Simulation summary

According to HSE, a neutral Pd antisite on the Au site (Pd_Au) (site 2 of 2) in SnAu6Pd [P-6m2] (24-atom host supercell) has a density of states within about 0.4 eV of the Fermi level of 0.273 states/eV per atom. At the MEAM (force field) level, NiCo2 [I4/mmm] shows a lowest optical phonon at the zone centre (negative if imaginary) of 194.2 cm⁻¹. At the HSE level, the (010) surface of Cs2LiSb [Cmcm] (13.1 Å film) shows a computed band gap of 0.4 eV. According to MS0, InZrHfMg [Pmmm] has a density of states within about 0.4 eV of the Fermi level of 0.779 states/eV per atom. At the LDA level, a sheet of Mo2SSe2Te [Cm] (1-layer) (remark: doubtful) shows an ionization energy of 5.4 eV. At the GGA-PBEsol level, Zn5Sc4Sr [P4/mmm] (remark: without LO-TO splitting) shows a highest zone-center phonon of 224 cm⁻¹. At the vdW-DF level, a neutral Ca antisite on the Pt site (Ca_Pt) in NiPtCa2N [P4/mmm] (30-atom simulation cell, with respect to the elemental phases) (remark: doubtful: it includes the strain energy of another functional's geometry) shows a formation energy of 3.3 eV. According to r²SCAN, AlHf2 [I4/mcm] has a density of states within about 0.4 eV of the Fermi level of 0.968 states/eV per atom.